compound & space group & case & functional & remark & result \\
\hline
Zn7MgSi4 & P-43m, #215 & - & r2SCAN+D4 & - & E_mix (ref. Mg2Si and Zn2Si, both Fm-3m) 6.448 meV atom⁻¹ \\
CaS2 & I4/mcm & - & LDA & - & lowest zone-center optical phonon frequency (negative if imaginary) 81.99 cm^-1 \\
Bi4MgO8 & P-1, #2 & -2% biaxial strain in the (001) plane & HSE06 & without LO-TO splitting & highest optical phonon frequency at Γ 604 cm^-1 \\
Ca3AlGa2Si2NbO14 & C2, #5 & - & TASK & - & calculated Eg 4.88 eV \\
InBAl3Sb5 & Imm2, #44 & - & r2SCANh & - & calculated lowest direct bandgap 0.629 eV \\
Ru3NbTaZr & P4mm, #99 & - & MACE-MPA-0 (machine-learned potential) & - & formation energy per atom -0.38 eV/atom \\
Sn2Hg2MgSe5 & R3m, #160 & - & r²SCAN & - & D(E) averaged from about 0.2 eV below to about 0.2 eV above EF 0.178 states/eV per atom \\
GaIn4N2Sb3 & R3m, #160 & - & PET-OMat-S (machine-learned potential) & without LO-TO splitting & highest optical phonon frequency at Γ 514 cm^-1 \\
In2Cd2Zn3S8 & F222, #22 & -3.6% biaxial strain in the (001) plane & r2SCAN+SOC & - & strain energy per atom 14.08 meV atom⁻¹; ⟨σ∥⟩ (tension positive) -2.831 GPa \\
Al2Ga2As3Sb & Cmm2, #35 & - & HISS & - & cell volume per atom 24.0 Å^3/atom \\
Na2KSb & R3m, #160 & - & PET-MAD-S 1.6 (machine-learned potential) & - & c44 4.18 GPa; ν (Hill average) 0.208; speed of sound (longitudinal, polycrystalline) 3.249 km s⁻¹; transverse acoustic velocity vT in polycrystalline form 1.973 km s⁻¹; Debye temperature from elastic constants 193.5 K \\
full-Heusler AlFe2Nb & - & -1% biaxial strain in the (110) plane & HSE06 & - & cell volume per atom 12.3 Å^3/atom \\